compound, symmetry, system, theory, result
ScPdGa₄, P2₁/m, "Cd(Ga) center (10-fold site), 1 in 16", PBEsol, electronic density of states near the Fermi level (within about 0.4 eV) 0.326 states/eV per atom
Ti₂RhNiSb₂, R3m, -, r2SCAN, electronic density of states near the Fermi level (within about 0.4 eV) 0.854 states/eV per atom
CaPd₄Ge₂, P4₂/mnm, -, r²SCAN-L, electronic density of states near the Fermi level (within about 0.4 eV) 0.454 states/eV per atom
Mn₃Fe₂Pd₂Ni₃, P4mm, -, r2SCAN, electronic density of states near the Fermi level (within about 0.4 eV) 0.539 states/eV per atom; spin polarisation in the vicinity of the Fermi level -52.24 %; maximum local spin moment 3.954 μB